Calculated properties

Task: estimate the DFT (PBEsol) result for monoclinic MnCrB2 (P2/c) (superlattice period 2 + 2).
Answer: magnetic moment 0.2 μB/atom

Q: What does hybrid DFT (HSE06) give for TiNbAl2 (P4/mmm) (2 + 2 superlattice)?
A: The formation energy is -0.4 eV/atom.

Task: estimate the r2SCAN+D3(BJ) result for a sheet of Ni3GeTe2.
Answer: lattice constant a 3.898 Å, mean distance to the nearest neighbour 2.462 Å and height between the outermost atoms 5.153 Å

Task: estimate the MACE-MPA-0 (machine-learned potential) result for rhombohedral Ag2AlGaO4 (R-3m) (superlattice period 1 + 1).
Answer: shear modulus (Hill average) 61.35 GPa, Young's modulus (Hill average) 161.6 GPa, elastic constant C11 240.7 GPa, elastic constant C12 85.87 GPa, elastic constant C13 66.64 GPa and elastic constant C33 438.1 GPa